Relaxed structures from a DFT study of the gas-phase ligand exchange In(CH3)2F + Al(CH3)3 → In(CH3)3 + Al(CH3)2F

They can include metastable forms and fragments. Learned potentials proposed many of the starting structures.

The products' complex (1 Al, 5 C, 1 F, 15 H and 1 In atoms, singlet), relaxed in ωB97X-D3(BJ):
23
pbc="F F F"
In 0.005 -0.809 -1.395
C 1.471 -0.236 -2.819
H 1.12 -0.368 -3.852
H 1.721 0.823 -2.661
H 2.387 -0.833 -2.685
C -1.618 -2.156 -1.135
H -1.77 -2.8 -2.013
H -2.534 -1.572 -0.961
H -1.445 -2.792 -0.254
F -0.904 1.111 -0.778
Al -0.28 0.954 0.882
C -1.709 0.235 2.008
H -2.114 -0.714 1.615
H -1.366 0.038 3.039
H -2.558 0.937 2.084
C 0.788 2.522 1.349
H 1.548 2.75 0.581
H 1.321 2.39 2.307
H 0.158 3.423 1.456
C 1.199 -0.581 0.632
H 1.289 -1.678 0.509
H 1.125 -0.509 1.735
H 2.166 -0.137 0.354

The reactants' complex (1 Al, 5 C, 1 F, 15 H and 1 In atoms, singlet), relaxed in ωB97X-D3(BJ):
23
pbc="F F F"
In -1.391 -0.341 -0.745
C -0.788 1.547 0.445
H -1.431 2.125 -0.241
H 0.031 2.262 0.65
H -1.315 1.409 1.4
C -3.062 -1.382 0.043
H -3.964 -0.758 -0.034
H -2.895 -1.638 1.099
H -3.23 -2.309 -0.525
F -1.434 0.342 -2.599
Al 1.024 0.397 0.161
C 0.586 -1.533 -0.722
H 1.69 -1.456 -0.74
H 0.354 -2.359 -0.034
H 0.36 -1.851 -1.755
C 2.077 1.365 -1.164
H 1.508 1.465 -2.105
H 3.024 0.853 -1.407
H 2.341 2.384 -0.832
C 1.546 -0.059 1.988
H 0.755 -0.621 2.514
H 2.457 -0.682 2.014
H 1.758 0.841 2.59
